First-principles data

PBEsol run on Al₃Y₂ (Cmcm) (remark: without LO-TO splitting) finished: highest zone-center phonon frequency = 368 cm⁻¹
PET-OMat-S (machine-learned potential) run on PtPdCe₄N₄ (Cmmm) (remark: without LO-TO splitting) finished: highest zone-center phonon frequency = 567 cm⁻¹
MACE-MPA-0 (machine-learned potential) run on Ag₃Ca₂BaO₆ (C2/m) (remark: without LO-TO splitting) finished: highest zone-center phonon frequency = 494 cm⁻¹
PBEsol run on AgCaGe (P6₃/mmc) (remark: without LO-TO splitting) finished: highest zone-center phonon frequency = 227 cm⁻¹
rVV10 run on C₁₂H₁₂O₄ (C2/m), at a pressure of 1.5 GPa (remark: without LO-TO splitting) finished: highest zone-center phonon frequency = 3119 cm⁻¹
GAM run on B1 TlCl, biaxial ε∥ = -1%, (110) plane (remark: without LO-TO splitting) finished: highest zone-center phonon frequency = 72 cm⁻¹ [experimental value: unstrained TlCl (Pm-3m): zone-centre TO phonon 63.7 cm⁻¹ (table mostly at 300 K)]
PBEsol run on In4AlP2Sb3 (Imm2) (remark: without LO-TO splitting) finished: highest zone-center phonon frequency = 338 cm⁻¹
PBEsol run on CuRbGe₂ (P4₂/mmc) (remark: doubtful: it relaxed to a cell whose proportions differ from the given one's by over 8%; without LO-TO splitting) finished: highest zone-center phonon frequency = 422 cm⁻¹
MACE-MPA-0 (machine-learned potential) run on NbBa₃O₅ (Immm) (remark: without LO-TO splitting) finished: highest zone-center phonon frequency = 455 cm⁻¹
EAM (force field) run on FeCo9Pt2 (P3m1) (remark: without LO-TO splitting) finished: highest zone-center phonon frequency = 315 cm⁻¹
PET-OMat-S+D3(BJ) (machine-learned potential) run on XeC₂O₄F₂ (C2/m), at a pressure of 1.5 GPa (remark: without LO-TO splitting) finished: highest zone-center phonon frequency = 2355 cm⁻¹
PBEsol run on Ni₂Co₇ (P3̄1m) (remark: without LO-TO splitting) finished: highest zone-center phonon frequency = 282 cm⁻¹
PET-OMat-S (machine-learned potential) run on HfPt6Ge6 (P6/mmm) (remark: without LO-TO splitting) finished: highest zone-center phonon frequency = 255 cm⁻¹
HISS run on AlNb₂TiC₂ (P6₃/mmc) (remark: without LO-TO splitting) finished: highest zone-center phonon frequency = 711 cm⁻¹
PET-OMAD-S (machine-learned potential) run on Au₃PSe₄ (Pmn2₁) (remark: without LO-TO splitting) finished: highest zone-center phonon frequency = 362 cm⁻¹
PBEsol run on Al₅RuCoTa (Pmm2) (remark: without LO-TO splitting) finished: highest zone-center phonon frequency = 472 cm⁻¹